Formula & Symmetry & Case & Functional & Remark & Result \\
\hline
TbCu3Te3 & R-3 & - & r2SCAN, on the structure from HSE06 & - & high-frequency dielectric constant calculated with r2SCAN 11.97 \\
Ni2FePdO6 & R3 & - & Boltzmann equation in r2SCAN+U & - & wave-like tunneling fraction of the lattice thermal conductivity at 300 K from the Boltzmann transport equation with r2SCAN+U 2.00 %; mean phonon Γ/ω at 300 K (r2SCAN+U BTE) 1.20 % \\
Y2Co15Al2 & R-3m & - & r²SCAN & - & density 7.58 g/cm3; energy relative to competing phases 44 meV per atom; crystal binding energy relative to isolated atoms 4.68 eV/atom; Fermi-level density of states 0.67 per eV per atom \\
V12O29 & C2/m & - & r²SCAN & the magnetic order is undecided & site magnetic moment (max.) 0.31 μB; saturation magnetisation μ_0M_s 0.05 T; abs(P(EF)) 93 %; lowest energy among non-FM spin configurations, referenced to FM 1 meV per magnetic atom \\
Ba8Ga8O19 & C2/m & - & r²SCAN & - & V/N 14.9 Å³/atom \\
KCuSn2 & Cmcm & - & linear response in r2SCAN & - & λ 0.38 \\
Na2Cu5Ge4O14 & P-1 & - & Boltzmann equation in r2SCAN+U & without scattering by spins & r2SCAN+U Boltzmann-transport phonon thermal conductivity anisotropy factor (highest/lowest direction) at T = 300 K 4.00; lattice thermal conductivity along the least conductive direction at 300 K (BTE, r2SCAN+U) 1.14 W/(m K); average lattice thermal conductivity at 300 K (r2SCAN+U) 3.11 W/(m K) \\
ScMn4Ga4Al4 & I4/mmm & (110) face & r²SCAN & - & surface energy γ 1.58 J/m² \\
K2TlGdI6 & R3 & - & HSE06, on the structure from r2SCAN+rVV10, of the electrons alone, at long wavelengths & - & optical anisotropy Δn 0.023; refraction index 1.846 \\
CuInSnS4 thiospinel & Imma & (101) face & r2SCAN+rVV10 & - & surface energy γ 0.65 J/m² \\
K2MgS2 & Ibam & - & r²SCAN & - & calculated band gap 3.46 eV \\
CuInAl4S8 & R3m & (11-20) face & r²SCAN & - & surface energy γ 0.55 J/m² \\